First-principles data

Fe1 Ge1 Ni6 [P4/mmm, No. 123], substitutional platinum impurity at the iron site (PtFe), 1 out of 4; DFT-r2SCAN; substitution energy 0.7 eV
ZrNiGa [P-62m], Nb substituting for Zr, 1 in 9; r²SCAN+SOC (remark: doubtful: it includes the strain energy of another functional's geometry); substitution energy 1.0 eV